Calculated properties

Pd₂InGa [Fm3̄m, #225], lattice parameters set to Pd₂InAl values by rev-vdW-DF2 => electronic density of states near the Fermi level (within about 0.2 eV) 0.352 states/eV per atom, Fermi velocity averaged over the Fermi surface 8.914 10⁵ m/s
La₂PdTe [R3̄m, #166] by DFT-PBEsol => electronic density of states near the Fermi level (within about 0.2 eV) 0.643 states/eV per atom, Fermi velocity averaged over the Fermi surface 2.750 10⁵ m/s, polycrystalline shear modulus in the Voigt-Reuss-Hill approximation 21.99 GPa, Young's modulus (Voigt–Reuss–Hill average) 58.82 GPa, elastic constant C11 85.93 GPa, elastic constant C12 40.23 GPa
Ta₂PtTi₃ [R3̄m, #166] by DFT-r2SCAN => electronic density of states near the Fermi level (within about 0.2 eV) 0.544 states/eV per atom
MoPd₄ [I4/m, #87], (001) plane strained biaxially by +2% by SCAN => electronic density of states near the Fermi level (within about 0.2 eV) 0.761 states/eV per atom